DFT results

When the iron–nickel neutral-atom pair in isolation (lowest electronic state found, positive if the Ni end is positive) is calculated with scalar-relativistic r2SCAN, the electric dipole moment μ(r = 0.25 Å) is -0.42 D, the electric dipole moment μ(r = 0.3 Å) is -2.17 D, the electric dipole moment μ(r = 0.35 Å) is -1.67 D, the electric dipole moment μ(r = 0.4 Å) is -2.27 D, the electric dipole moment μ(r = 0.45 Å) is -1.19 D and the electric dipole moment μ(r = 0.5 Å) is -0.77 D.

When Si at an Ti site in a-Ti35Al15N50 (mean over sites) is calculated with PBEsol on r2SCAN geometries (remark: not checked against measurements; a learned potential made the glass; some hops don't start from their lowest state; sites were chosen for an easy hop of the host's atom), the E_b(solute–V_Ti), neighbouring pair, positive for attraction is 0.51 eV, the energy barrier for hopping into an adjacent Ti vacancy is 1.08 eV and the E_a(vacancy hop) − E_a(Ti self-hop), from barrier difference minus vacancy binding is -0.06 eV.

When the loss of one Br atom from adsorbed WBr2 to the W(110) surface, leaving WBr* and Br* is calculated with harmonic transition-state theory on rev-vdW-DF2 (remark: this method missed its lab check on barriers), the log₁₀ of the forward rate constant k_f (s⁻¹) at 200 °C is 7.9, the log₁₀ of the forward rate constant k_f (s⁻¹) at 300 °C is 8.7, the log₁₀ of the forward rate constant k_f (s⁻¹) at 400 °C is 9.3 and the log10(k_rev/s⁻¹) at 300 °C, per site at unit coverages is 8.8.

When N segregant at the Ti-terminated Ru(0001)/TiN(111) coincidence interface (one solute atom per 1.01 nm², matched at 16:13 surface cells, rotated by 13.9°, TiN strained by 0.3% and 0.3%) is calculated with DFT (PBEsol) (remark: not checked against measurements; an idealized interface, with no sites tried inside the TiN), the min E_seg vs. interstitial solute in bulk Ru (E_seg < 0: segregation favored) is -2.98 eV.

We ran r2SCAN-D4//ωB97X-D3(BJ) on the gas-phase dissociative electron attachment e⁻ + BMeCl2 → BCl2⁻ + CH3 (remark: not checked against measurements) and found that its E_th (thermochemical, 0 K) is 3.08 eV.

We ran r2SCAN+rVV10//rev-vdW-DF2 on the reaction Ru(tmm)* → Ru(CH2C(CH)CH2)* + H* on Ru(0001) precovered with 11.8 O per nm² (1.02 nm² cell, tmm: trimethylenemethane) (remark: the same calculation in rev-vdW-DF2 missed its lab check on clean surfaces' barriers; the layer rearranges into a higher form than its reference, and a lower one may exist; it binds differently on the clean surface) and found that its TS energy shift, covered minus clean surface, gas-referenced is 2.60 eV.

We ran HSE06 at r2SCAN's lattice on the F–Bi complex (F_i–Bi_Si) in Si (charge 0, C3v symmetry, local vibrational mode: the only one, mainly a stretch of Si-F) and found that its vibrational wavenumber in the harmonic approximation using a cell with 64 sites and a single k point is 577 cm⁻¹.

We ran hybrid DFT (HSE06) on the O–B complex (O_i–B_Si) in 4H-SiC (4H polytype, charge 0, spin 1/2, on the hexagonal site of Si, about C1 symmetry, nucleus: Si with 4 C at 1.82 to 1.89 Å, 1.82 Å from the atom with the most spin, mean of 2 alike) (remark: the isotropic part lacks core polarization) and found that its Fermi-contact hyperfine coupling a for silicon-29 is 32.7 MHz and its anisotropic HF interaction constant b for ²⁹Si (defined by A∥ = a + 2b) is 0.92 MHz.

When a Si atom (bonded to 2 Cl, and to O of the surface) of intact adsorbed SiCl2 on OH-terminated amorphous SiO2 (4.1 OH nm⁻²) (coverage 0.69 per nm²) is calculated with r2SCAN+rVV10 (remark: one small patch, and a learned potential made the glass; the surface is metastable, as it has a lower form; at best metastable, as a reacted form is lower), the minimum bond distance r_min(Si–Cl) is 2.16 Å, the length of the longest silicon–chlorine bond is 2.21 Å, the silicon–oxygen bond distance to the surface is 1.91 Å and the perpendicular height above the outermost heavy atom of the adsorbate-free substrate is 1.7 Å.

When the aqueous cleavage of the Ge-Ge bond of GeH3-GeH3 (a cluster model of germanium) by HF2⁻ (3 further explicit waters, etchant at 1 mol/L, direct path with no adduct) is calculated with LC-ωPBE-D3(BJ)/SMD//B3LYP-D4 (remark: this method missed its lab check; rough, as its top isn't a saddle; ωB97M-V's barriers for Ge and SiGe are far above those from measured etch rates), the effective activation Gibbs energy at 25 °C (maximum rise above the lowest preceding minimum, reactants included) is 166.1 kJ mol⁻¹ and the log10 k (Eyring, per bond, k in s⁻¹, 25 °C, 1 M etchant) is -16.3.

We ran PW6B95-D3(BJ)//ωB97X-D3(BJ) on gaseous Ni(CH3O)(acac) (acac: acetylacetonate) (remark: the singlet is spin-contaminated, so the true gap may be twice this) and found that its energy of the singlet state with respect to the triplet state is 30.4 kJ mol⁻¹.

When an O vacancy near the interface of amorphous Al2O3 on amorphous InGa3Zn2O8 (2.6 Å into the amorphous InGa3Zn2O8 from interface 1, total charge 0, reaction: the O vacancy + H2 → 2 H on its cations) is calculated with r2SCAN + harmonic transition-state theory (remark: one path at one site in one model; only H's modes are counted; no tunnelling; not checked against measurements), the forward-rate isotope ratio, H over D, at T = 125 °C is 3.5, the forward-rate isotope ratio, H over D, at T = 400 °C is 2.4, the H/D KIE for the reverse step at 125 °C is 2.3 and the H/D KIE for the reverse step at 400 °C is 1.8.

When the (111) surface of RuAl (Pm-3m) (outer planes as cut: Al/Ru/Al/Ru at depths of 0.0/0.9/1.7/2.6 Å) is calculated with rev-vdW-DF2 (remark: not checked against measurements), the E_surf (at mid-range chemical potentials) is 2.51 J/m2, the E_surf (Al-poor limit) is 2.62 J/m2 and the E_surf (Al-rich limit) is 2.41 J/m2.

When gas-phase dissociative attachment (e + CF3CHFCHF2 → CHF2 + CF3CHF⁻) (parent molecule: 1,1,1,2,3,3-hexafluoropropane) is calculated with CCSD(T)//ωB97X-D3(BJ) (remark: not checked against measurements), the E_th (thermochemical, 0 K) is 2.46 eV.

When HF_ads → F_ads + H_ads on the (211) surface of iridium is calculated with rev-vdW-DF2 (remark: not checked against measurements), the Δ_rE for separately adsorbed species is -0.85 eV.

We ran HSE06 on r2SCAN geometries (VASP) on hafnium replacing germanium at the intrinsic stacking fault on the (111) plane in Ge (Fd-3m, #227) (charge 0, relative to its site in the bulk) (remark: not checked against measurements) and found that its site energy at 0.4 Å from the fault center (hexagonal stacking) is -0.193 eV and its site energy at 2.9 Å from the fault center (hexagonal stacking) is -0.139 eV.

When the reaction Al-O + H2O → Al-OH + H-O of one molecule with one Al-O bond in glassy Al3O3N (at one 1.77 Å bond picked for a low product, with the attacked Al bonded to 3 O and 1 N, and the leaving O to 3 Al at angles of 92° and 134° to the bond) is calculated with PBE0-D3(BJ) on r2SCAN+rVV10 geometries (remark: a learned potential made the glass; the molecule splits at another bond first), the computed cell bandgap at the Γ point after the reaction is 5.53 eV.

We ran HSE06 ΔSCF on r2SCAN geometries on an In atom (with a share of the trapped electrons; neighbours O at 2.18, 2.32 and 2.46 Å; nearest metal Zn at 3.08 Å; 2.35 Å from the defect) at an O vacancy holding two H (charge 0; as one H on metal and a hydroxyl; the missing O was bonded to 3 In; nearest metals In at 2.0 Å, In at 2.1 Å, In at 2.3 Å, Zn at 3.0 Å and Zn at 3.2 Å) in amorphous InGaZnO4 (remark: not checked against measurements; a learned potential made the glass; it may ionize in a larger cell; includes a lasting rearrangement of the glass) and found that its In 3d core-level shift (CLS) from the mean In binding energy in the pristine film is -1.01 eV.

When monoclinic P21/c ZrO2 with uncompensated V_O on 3.12% of the O sites (clamped to the polar phase's (111) plane at +2% biaxial strain, in its own lowest orientation, Zr32O62 cell) is calculated with r2SCAN+rVV10 (remark: not checked against measurements), the minimum pseudocubic lattice parameter is 4.966 Å, the pseudocubic lattice parameter b_pc, with a_pc ≤ b_pc ≤ c_pc is 5.123 Å and the longest edge of the pseudocubic cell is 5.341 Å.

We ran hybrid DFT (HSE06) on wurtzite AlN with Sr on 4.17% of the cation sites and Hf on 4.17% of the cation sites (stress-free, one quasi-random Al44Sr2Hf2N48 cell) (remark: this method missed its lab check) and found that its computed energy band gap (counting any defect levels) is 4.52 eV.

We ran r2SCAN-D4//ωB97X-D3(BJ) on the gas-phase dissociation Rh(CO)2 → Rh(CO) + CO (remark: not checked against measurements) and found that its bond dissociation energy at 0 K is 1.92 eV.

We ran r2SCAN ΔSCF on r2SCAN+rVV10 geometries on a C atom (in C8H25HfN4; bonded to 3 H and N; one of 8 alike) of reacted Hf(NMe2)4 (turned into C8H25HfN4 (with H from the slab, on Hf and O)) on OH-terminated amorphous HfO2 (6.7 OH nm⁻²) (coverage 0.84 per nm²) (remark: its lab check passed, but had no case like this; one small patch, and a learned potential made the glass; other products may be lower) and found that its binding energy E_b of the carbon 1s level with respect to the vacuum level of the surface without adsorbates (calibrated to one measured line) is 290.31 eV.

We ran RPBE on r2SCAN geometries on Sc replacing Ti at the I_2 fault, (0001) plane, in Ti (P6_3/mmc, #194) (remark: not checked against measurements) and found that its segregation energy at the site closest to the fault plane (negative = bound) is 0.048 eV and its minimum segregation energy among sites near the fault, negative if attractive is 0.004 eV.

When As replacing In (As_In) in bixbyite In2O3 (Ia-3, #206) (S6-symmetric In site, charge +2, no free-carrier scattering, 1e20 defects/cm³) is calculated with r2SCAN + T-matrix and Boltzmann transport (remark: this method missed its lab check on dopants that give free carriers), the average defect scattering rate of 0.5 THz phonons from mass contrast alone is 0.0019 ns⁻¹, the average defect scattering rate of 1 THz phonons from mass contrast alone is 0.029 ns⁻¹, the average defect scattering rate of 1.5 THz phonons from mass contrast alone is 0.15 ns⁻¹, the average defect scattering rate of 2 THz phonons from mass contrast alone is 0.54 ns⁻¹, the average defect scattering rate of 3 THz phonons from mass contrast alone is 6.2 ns⁻¹ and the average defect scattering rate of 4 THz phonons from mass contrast alone is 13 ns⁻¹.

We ran r2SCAN+rVV10 on tetragonal (P42/nmc) Hf0.5Zr0.5O2 with Mg on 3.12% of the cation sites and compensating vacancies on 1.56% of the O sites (stress-free, one quasi-random Zr16Hf15MgO63 cell) and found that its CN_eff(Mg) is 4.8, its mean bond length at Mg sites is 2.084 Å, its CN_eff(Hf) is 6.6, its mean bond length at Hf sites is 2.136 Å, its CN_eff(Zr) is 6.7 and its mean bond length at Zr sites is 2.155 Å.

We ran r2SCAN+rVV10 on the reaction Ru(EtCp)(dmpd) → C14H19Ru* + H* (by C-H scission; Ru(EtCp)(dmpd) = (2,4-dimethylpentadienyl)(ethylcyclopentadienyl)ruthenium) on bare Mo(110) (1.12 nm² cell) (remark: not checked against measurements) and found that its energy change of reaction from isolated reactants to adsorbed products is -4.44 eV.

When polar orthorhombic (Pca21) ZrO2 with Y on 6.25% of the cation sites, compensating vacancies on 1.56% of the O sites and uncompensated vacancies on 1.56% of the O sites (stress-free, one quasi-random Zr30Y2O62 cell, uniform polarization reversal with oxygen crossing the cation planes, through Pbcm) is calculated with DFT-LDA (remark: not checked against measurements), the ferroelectric switching energy barrier is 126.8 meV per formula unit, the energy of the switched state referenced to the as-built state, dopants staying on the same sites is 10.6 meV per formula unit and the spontaneous polarization P_s (half the switched charge along c) is 67.0 μC/cm².

We ran ωB97M-V/SMD//B3LYP-D4 on the transition state of the second step of aqueous silicon–nitrogen bond cleavage by H3PO4 in the silicon nitride model compound Si(NH2)3–NHSi(OH)3 (3 further explicit waters, etchant at 1 mol/L, associative path; at this point: H transfer) and found that its WBI(Si–N_leaving) is 0.60, its IAO charge on the central Si atom is 1.75 e and its IAO partial charge of the leaving nitrogen atom is -1.07 e.

We ran HSE06 on r2SCAN geometries on an extra Ga atom in amorphous SiOₓ with x = 1.5 (mean over cells' lowest sites) (remark: not checked against measurements; the glass is a bond-switching model; a charge between them is left out, as it didn't stay on the guest; inside a band) and found that its ε(3+/+) − E_v is -0.51 eV.

When SrTiO3 (Pm-3m) (cubic perovskite structure, in tension along [110], other stresses relaxed) is calculated with DFT (r2SCAN) (remark: in r2SCAN the structure is unstable, or nearly so, even before it's strained; run without spin, though a magnetic state lies lower at the highest stress), the E_strain at tensile strain ε = 15% is 205.0 meV per atom, the E_strain at tensile strain ε = 17.5% is 270.2 meV per atom, the E_strain at tensile strain ε = 20% is 341.9 meV per atom, the E_strain at tensile strain ε = 22.5% is 419.4 meV per atom, the E_strain at tensile strain ε = 25% is 502.1 meV per atom and the E_strain at tensile strain ε = 27.5% is 589.2 meV per atom.

We ran HSE06 on r2SCAN+rVV10 geometries on polar orthorhombic (Pca21) ZrO2 with Sc on 6.25% of the cation sites and compensating vacancies on 1.56% of the O sites (clamped to the polar phase's (111) plane at +1% biaxial strain, in its own lowest orientation, one quasi-random Zr30Sc2O63 cell) (remark: not checked against measurements) and found that its computed energy band gap (counting any defect levels) is 4.96 eV.

When an In atom (neighbours O at 2.09, 2.14, 2.14, 2.18 and 2.24 Å; nearest metal In at 3.05 Å; 2.13 Å from the defect) at an O vacancy (charge +2; the missing O was bonded to 2 In and 1 Ga; nearest metals In at 2.1 Å, Ga at 2.5 Å, In at 2.6 Å, In at 3.2 Å and In at 3.3 Å) in amorphous In-Ga mixed oxide with a molar In-to-Ga ratio of 1:1 is calculated with LAK on r2SCAN geometries (remark: such values missed their lab check, which had only other elements; a learned potential made the glass; includes a lasting rearrangement of the glass), the indium-115 quadrupolar coupling C_Q is 237 MHz and the EFG asymmetry parameter η is 0.20.